Calculated properties

According to HSE06, a Ni substitutional on Al in alpha-Al2O3 (space group #167) (charge 0, spin 1/2, about C1 symmetry, nucleus: Ni with 6 O at 1.87 to 2.01 Å, part of the defect and with the most spin) (remark: transition-metal guests' couplings missed their lab check; much of the isotropic part may be the PAW potential's error; the orbital term is left out, and may be large) has a ⁶¹Ni isotropic hyperfine coupling constant a_iso of 76.3 MHz.
At the r2SCAN on HSE06 geometries level, a Ni substitutional on B in BN (space group #216) (charge -1, spin 1, about Cs symmetry, nucleus: Ni with 4 N at 1.81 to 1.82 Å, part of the defect and with the most spin) (remark: transition-metal guests' couplings missed their lab check; much of the isotropic part may be the PAW potential's error; the orbital term is left out, and may be large) shows a ⁶¹Ni isotropic hyperfine coupling constant a_iso of 33.7 MHz.